With DFT-HSE06, we obtain for tetragonal Cs3CdBr5 (I4/mcm) a calculated largest gap near E_F of 4.331 eV and a calculated energy of the lowest unoccupied state relative to the highest occupied state of 4.331 eV.
With GW (G0W0 from PBEsol), we obtain for a neutral O vacancy defect (site 3 of 4) in monoclinic MgHfTi2O7 (C2) (cell size N_atoms = 33) a calculated largest gap near E_F of 2.941 eV and a calculated energy of the lowest unoccupied state relative to the highest occupied state of 2.862 eV.
Calculations on a neutral Ni self-interstitial in trigonal TlNiGaF6 (P312) (cell size N_atoms = 27) with DFT-HSE06 yield a calculated largest gap near E_F of 1.331 eV, a calculated energy of the lowest unoccupied state relative to the highest occupied state of 1.331 eV, a net μ_spin per cell of 6 μ_B and a maximum local spin moment of 1.794 μ_B.
With DFT-PBEsol, we obtain for Sb on the Bi site in triclinic BaCuBiTe3 (P-1) (1-in-6 replacement) a calculated largest gap near E_F of 0.469 eV and a calculated energy of the lowest unoccupied state relative to the highest occupied state of 0.469 eV.
With vdW-DF2, we obtain for monoclinic WAlO4 (C2/m) a calculated largest gap near E_F of 1.119 eV and a calculated energy of the lowest unoccupied state relative to the highest occupied state of 1.119 eV.
With PBE0, we obtain for orthorhombic RbKAuP (Amm2) a calculated largest gap near E_F of 2.228 eV and a calculated energy of the lowest unoccupied state relative to the highest occupied state of 2.228 eV.
With DFT-HSE06, we obtain for Te on the Se site (site 3 of 4) in triclinic SnGeSe4 (P1) (1-in-24 replacement) a calculated largest gap near E_F of 2.148 eV and a calculated energy of the lowest unoccupied state relative to the highest occupied state of 2.148 eV.
Calculations on cubic Tl2ReCl6 (Fm-3m) with DD-RSH-CAM (remark: not the ground state) yield a calculated largest gap near E_F of 4.026 eV, a calculated energy of the lowest unoccupied state relative to the highest occupied state of 4.026 eV and a maximum local spin moment of 2.720 μ_B.